[DFT-r2SCAN] Ni3B (space group Pnma), (201) surface, no spin: surface energy = 2.58 J/m²
[diffusion Monte Carlo on cohesion (with LDA's fixed nodes, against r2SCAN)] Mg5SeS4 (space group C2/m): correction by diffusion Monte Carlo to the cohesive energy = -0.05 eV per atom
[DFT-r2SCAN] KCu2S3 (space group Cmcm), (131) slab: surface energy = 0.27 J/m²
[r2SCAN+rVV10] TlGe3SbTe5 (space group Cm): bulk modulus = 29 GPa
[DFT-r2SCAN] Mg2AgCd8 (space group P4/mmm): volume = 21.6 Å³ per atom
[DFT-HSE06] Mn3PaO6 (space group P1): net moment = 0.60 μB per atom
[DFT-HSE06] KMgBr3 (space group Pnma): calculated least direct gap = 5.13 eV, calculated band gap with spin-orbit coupling = 5.02 eV
[DFT-r2SCAN] Dy5Co19P12 (space group P-62m): volume = 12.4 Å³ per atom